When orthorhombic Y6BiSb2O6 (space group Fmmm) is calculated with optB88-vdW (remark: doubtful: it includes the strain energy of another functional's geometry), the ΔE_mix vs. I4/mmm Y2BiO2 and I4/mmm Y2SbO2 is 0.488 meV atom⁻¹.